Computed values

1. Mg2Hg2RhNi (C2): DFT-HSE06 formation energy -0.28 eV/atom